{"formula": "ordered Ba0.5Sr0.5ZrO3", "sg": "R3m", "xc": "MACE-MPA-0+D3(BJ) (machine-learned potential)", "wavenumber of the lowest-lying optical phonon at the Brillouin zone centre (negative if imaginary) [1/cm]": -144.0}
{"formula": "KIrIn", "sg": "F-43m", "xc": "SevenNet-0 (machine-learned potential)", "wavenumber of the lowest-lying optical phonon at the Brillouin zone centre (negative if imaginary) [1/cm]": 99.59}
{"formula": "CoCuAl2", "sg": "P-6m2", "xc": "EAM (force field)", "remark": "doubtful: it relaxed to a cell whose proportions differ from the given one's by over 8%", "wavenumber of the lowest-lying optical phonon at the Brillouin zone centre (negative if imaginary) [1/cm]": 65.04}
{"formula": "dhcp aluminum", "case": "at 3 GPa", "xc": "MEAM (force field)", "wavenumber of the lowest-lying optical phonon at the Brillouin zone centre (negative if imaginary) [1/cm]": 98.07}
{"formula": "ordered MgS0.5Se0.5", "sg": "P3m1", "case": "+1% uniaxial strain along [0001]", "xc": "PBEsol", "wavenumber of the lowest-lying optical phonon at the Brillouin zone centre (negative if imaginary) [1/cm]": 68.43, "ε_∞ (isotropic average)": 4.432}
{"formula": "Al3P2As", "sg": "P3m1", "case": "on the lattice of Ga3P2As", "xc": "GFN1-xTB (tight binding)", "wavenumber of the lowest-lying optical phonon at the Brillouin zone centre (negative if imaginary) [1/cm]": 66.17}
{"formula": "Sb6TeSe5", "sg": "P3m1", "xc": "optB88-vdW", "wavenumber of the lowest-lying optical phonon at the Brillouin zone centre (negative if imaginary) [1/cm]": 18.69}
{"formula": "ordered W0.5Mo0.5Se2", "case": "sheet, +1% biaxial strain in its plane", "xc": "GFN1-xTB (tight binding)", "wavenumber of the lowest-lying optical phonon at the Brillouin zone centre (negative if imaginary) [1/cm]": 86.59}
{"formula": "Ga3P2As", "sg": "P3m1", "case": "on the lattice of Al3P2As", "xc": "PBEsol", "wavenumber of the lowest-lying optical phonon at the Brillouin zone centre (negative if imaginary) [1/cm]": 62.00}
{"formula": "GaAsP2Te6", "sg": "R3", "xc": "r2SCAN+rVV10", "wavenumber of the lowest-lying optical phonon at the Brillouin zone centre (negative if imaginary) [1/cm]": 30.36}
{"formula": "BN", "case": "sheet, +2.25% biaxial strain in its plane", "xc": "GFN1-xTB (tight binding)", "wavenumber of the lowest-lying optical phonon at the Brillouin zone centre (negative if imaginary) [1/cm]": 711.3}
{"formula": "ordered Mg0.75Zn0.25O", "sg": "Cmmm", "xc": "PBE+D3", "wavenumber of the lowest-lying optical phonon at the Brillouin zone centre (negative if imaginary) [1/cm]": 154.5}
{"formula": "Sr2HfSnO6", "sg": "Fm-3m", "case": "on the lattice of Sr2HfGeO6", "xc": "r2SCAN+D3(BJ)-ATM", "wavenumber of the lowest-lying optical phonon at the Brillouin zone centre (negative if imaginary) [1/cm]": -208.6, "ε_∞ (isotropic average)": 3.850, "directionally averaged long-wavelength refractive index": 1.962, "optical anisotropy Δn (n_e − n_o)": 0.000}
{"formula": "cadmium telluride (CdTe)", "case": "+0.8% uniaxial strain along [001]", "xc": "MACE-MPA-0 (machine-learned potential)", "wavenumber of the lowest-lying optical phonon at the Brillouin zone centre (negative if imaginary) [1/cm]": 123.0}
{"formula": "TiPtSi", "sg": "F-43m", "case": "+1% uniaxial strain along [001], other dimensions held", "xc": "PBE", "wavenumber of the lowest-lying optical phonon at the Brillouin zone centre (negative if imaginary) [1/cm]": 242.4, "ε_∞ (isotropic average)": 18.41, "directionally averaged long-wavelength refractive index": 4.291}
{"formula": "ordered In0.5Ga0.5S", "case": "sheet", "xc": "r²SCAN", "wavenumber of the lowest-lying optical phonon at the Brillouin zone centre (negative if imaginary) [1/cm]": 57.17}
{"formula": "BaMg2Bi2", "sg": "P-3m1", "case": "+2.4% uniaxial strain along [0001], other dimensions held", "xc": "LDA", "wavenumber of the lowest-lying optical phonon at the Brillouin zone centre (negative if imaginary) [1/cm]": 50.68}
{"formula": "LiBiO3", "sg": "R-3c", "case": "on the lattice of LiNbO3", "xc": "PBEsol", "wavenumber of the lowest-lying optical phonon at the Brillouin zone centre (negative if imaginary) [1/cm]": -254.2}
{"formula": "ordered WSe1.5Te0.5", "sg": "Imm2", "xc": "PET-OMat-S+D3(BJ) (machine-learned potential)", "wavenumber of the lowest-lying optical phonon at the Brillouin zone centre (negative if imaginary) [1/cm]": 20.18}
{"formula": "In2GaAsSb2", "sg": "P3m1", "case": "at 1.5 GPa", "xc": "PET-OMat-S+D3(BJ) (machine-learned potential)", "wavenumber of the lowest-lying optical phonon at the Brillouin zone centre (negative if imaginary) [1/cm]": 28.22}
{"formula": "ordered ScIn0.5Ga0.5O3", "sg": "Cm", "xc": "SevenNet-0+D3(BJ) (machine-learned potential)", "wavenumber of the lowest-lying optical phonon at the Brillouin zone centre (negative if imaginary) [1/cm]": 23.36}
{"formula": "NbRu2Al", "sg": "P4/mmm", "case": "+4.5% shear strain between [110] and [001]", "xc": "revPBE", "wavenumber of the lowest-lying optical phonon at the Brillouin zone centre (negative if imaginary) [1/cm]": 155.3}
{"formula": "CoNiCu2", "sg": "R-3m", "xc": "MACE-MPA-0 (machine-learned potential)", "wavenumber of the lowest-lying optical phonon at the Brillouin zone centre (negative if imaginary) [1/cm]": 87.04}
{"formula": "TiTa", "sg": "Cmmm", "case": "-2.4% uniaxial strain along [100]", "xc": "CHGNet 0.3.0 (machine-learned potential)", "wavenumber of the lowest-lying optical phonon at the Brillouin zone centre (negative if imaginary) [1/cm]": 58.02}
{"formula": "indium monoselenide (InSe)", "sg": "Pnnm", "xc": "PBEsol", "wavenumber of the lowest-lying optical phonon at the Brillouin zone centre (negative if imaginary) [1/cm]": 36.16}
{"formula": "MoRu2Al", "sg": "Fm-3m", "case": "at 3 GPa", "xc": "PBEsol", "wavenumber of the lowest-lying optical phonon at the Brillouin zone centre (negative if imaginary) [1/cm]": 157.1}
{"formula": "HfTa2O6", "sg": "I4/mmm", "xc": "MACE-MPA-0 (machine-learned potential)", "wavenumber of the lowest-lying optical phonon at the Brillouin zone centre (negative if imaginary) [1/cm]": 40.65}
{"formula": "Ce3TiO8", "sg": "C2/m", "xc": "PBEsol", "wavenumber of the lowest-lying optical phonon at the Brillouin zone centre (negative if imaginary) [1/cm]": -283.6}
{"formula": "MoSeTe", "sg": "P-6m2", "case": "-1.5% biaxial strain in the (0001) plane", "xc": "LDA", "wavenumber of the lowest-lying optical phonon at the Brillouin zone centre (negative if imaginary) [1/cm]": 29.62}
{"formula": "HfSiO4", "sg": "I41/amd", "case": "+1.2% uniaxial strain along [100]", "xc": "PET-MAD-S 1.6 (machine-learned potential)", "wavenumber of the lowest-lying optical phonon at the Brillouin zone centre (negative if imaginary) [1/cm]": 141.6}
{"formula": "LaCu2", "sg": "P6/mmm", "case": "at 2 GPa", "xc": "PBE", "wavenumber of the lowest-lying optical phonon at the Brillouin zone centre (negative if imaginary) [1/cm]": 116.8}
{"formula": "indium monotelluride (InTe)", "sg": "P6_3/mmc", "case": "-0.8% uniaxial strain along [11-20]", "xc": "LDA", "wavenumber of the lowest-lying optical phonon at the Brillouin zone centre (negative if imaginary) [1/cm]": 18.64}